1. wurtzite AlN (space group P6$_3$mc, no. 186): PBE lowest zone-center optical phonon frequency (negative if imaginary) 239.1 cm⁻¹
2. hexagonal MnB$_2$ (space group P6/mmm, no. 191): r²SCAN (remark: not the ground state; doubtful) lowest zone-center optical phonon frequency (negative if imaginary) 337.6 cm⁻¹
3. Cu$_2$WS$_4$, 2D form: PET-OMat-S (machine-learned potential) lowest zone-center optical phonon frequency (negative if imaginary) 89.70 cm⁻¹
4. orthorhombic BPS$_4$ (space group I222, no. 23): PBEsol+D3(BJ) (remark: doubtful: it relaxed to a cell whose proportions differ from the given one's by over 8%) lowest zone-center optical phonon frequency (negative if imaginary) 98.82 cm⁻¹